Calculated properties

At the PBEsol level, CrMnNb2 (space group Fm-3m) (+1% uniaxial strain along [001]) shows a lowest optical phonon at the zone centre (negative if imaginary) of 228.9 cm⁻¹. According to PBEsol, MgWSe4 (space group P2/c) has a lowest optical phonon at the zone centre (negative if imaginary) of 33.12 cm⁻¹. According to r2SCAN, Hf2NbS12V5 (space group P1) (+3.6% biaxial strain in the (001) plane) has a lowest optical phonon at the zone centre (negative if imaginary) of 63.35 cm⁻¹. At the PBEsol level, Ge8Si5Sn3 (space group R3m) shows a lowest optical phonon at the zone centre (negative if imaginary) of 29.85 cm⁻¹, a mean lattice thermal conductivity at 300 K of 20.83 W/(m K), a lattice thermal conductivity across the c axis at 300 K of 25.18 W/(m K), a lattice thermal conductivity along the c axis at 300 K of 12.14 W/(m K) and a mean lattice thermal conductivity at 300 K with a single isotope of each element of 23.84 W/(m K). At the PBEsol level, HfNi6Ta (space group P-6m2) shows a lowest optical phonon at the zone centre (negative if imaginary) of 93.02 cm⁻¹, a resistivity from phonons at 300 K (in the basal plane) of 30.60 μΩ cm, a resistivity from phonons at 300 K (along c) of 16.56 μΩ cm, an electron-phonon coupling constant λ of 0.187 and an electrons' mean free path at 300 K of 11.94 nm. At the r2SCAN level, Mg5S2Te4Zn (space group P3m1) shows a lowest optical phonon at the zone centre (negative if imaginary) of 24.69 cm⁻¹. At the PBEsol level, Se3SiTl2 (space group P-1) (-0.8% biaxial strain in the (001) plane) shows a lowest optical phonon at the zone centre (negative if imaginary) of 24.59 cm⁻¹. At the r2SCAN level, AsGaIn3P3 (space group Pm) (-1.5% biaxial strain in the (001) plane) shows a lowest optical phonon at the zone centre (negative if imaginary) of 56.53 cm⁻¹. At the HSEsol level, Fe7Ni (space group Im-3m) shows a lowest optical phonon at the zone centre (negative if imaginary) of 146.8 cm⁻¹. At the r2SCAN level, AuGaSe2 (space group I-42d) (on the lattice of AgGaSe2) shows a lowest optical phonon at the zone centre (negative if imaginary) of -28.13 cm⁻¹. At the SevenNet-0 (machine-learned potential) level, BrKO2Se (space group P21/m) shows a lowest optical phonon at the zone centre (negative if imaginary) of 27.84 cm⁻¹. At the rVV10 level, AsAuS (space group Cm) shows a lowest optical phonon at the zone centre (negative if imaginary) of 64.39 cm⁻¹. According to PET-MAD-S 1.6 (machine-learned potential), Ba2FN2 (space group C2/c) (+2% biaxial strain in the (001) plane) has a lowest optical phonon at the zone centre (negative if imaginary) of 69.24 cm⁻¹. At the PBEsol level, InGa3AsSb3 (space group P3m1) shows a lowest optical phonon at the zone centre (negative if imaginary) of 28.30 cm⁻¹. At the r2SCAN level, AgAlIn4Te8 (space group P-42m) shows a lowest optical phonon at the zone centre (negative if imaginary) of 30.98 cm⁻¹, a mean lattice thermal conductivity at 300 K of 1.994 W/(m K), a lattice thermal conductivity across the c axis at 300 K of 2.338 W/(m K), a lattice thermal conductivity along the c axis at 300 K of 1.305 W/(m K) and a mean lattice thermal conductivity at 300 K with a single isotope of each element of 2.008 W/(m K). At the PBEsol level, CdF6InMo (space group P312) shows a lowest optical phonon at the zone centre (negative if imaginary) of 53.93 cm⁻¹.